Calculated properties

When a Sn dopant on a Cd site in zincblende cadmium telluride (F4̄3m, no. 216) (charge 0, atom: Cd with 4 Te at 2.83 to 2.84 Å, 4.7 Å from the defect) is calculated with HSE06 ΔSCF on r2SCAN geometries (remark: such values missed their lab check, which had only other elements), the ΔBE(Cd 3d) vs. defect-free bulk is 0.00 eV.

When the Cd–Be complex (Cd_Ga–Beᵢ) in wurtzite gallium nitride (P6₃mc, no. 186) (charge +1, atom: Cd with 4 N at 2.17 to 2.30 Å, part of the defect) is calculated with r2SCAN ΔSCF (remark: such values missed their lab check, which had only other elements), the Cd 3d core-level binding energy shift relative to substitutional Cd on the Ga site in charge state -1 is 1.05 eV, the initial-state contribution to the Cd 3d core-level shift relative to substitutional Cd on the Ga site in charge state -1 is 1.02 eV and the final-state relaxation contribution to the Cd 3d BE shift (reference: Cd on the Ga sublattice at charge -1) is 0.03 eV.

We ran r2SCAN ΔSCF on the Cd–S complex (Cd_Ga–S_P) in zincblende gallium phosphide (charge 0, atom: Cd with 3 P at 2.48 Å and 1 S at 2.61 Å, part of the defect) (remark: such values missed their lab check, which had only other elements; one k-point can split like atoms by about 0.3 eV) and found that its Cd 3d core-level binding energy shift relative to substitutional Cd on the Ga site in charge state -1 is 0.59 eV, its initial-state contribution to the Cd 3d core-level shift relative to substitutional Cd on the Ga site in charge state -1 is 0.48 eV and its final-state relaxation contribution to the Cd 3d BE shift (reference: Cd on the Ga sublattice at charge -1) is 0.11 eV.